1. bare TiN(100) surface, MoF6 adsorbed, surface cell area 1.16 nm²: r²SCAN+rVV10 (remark: a structure isn't fully relaxed) shortest adsorbate–surface F–Ti distance (F of the adsorbate, Ti of the surface) 1.99 Å, shortest adsorbate–surface Mo–N distance (Mo of the adsorbate, N of the surface) 2.11 Å, relative lengthening of the molecule's most elongated Mo-F bond upon adsorption 15 %, net Bader charge of the adsorbed molecule -1.69 e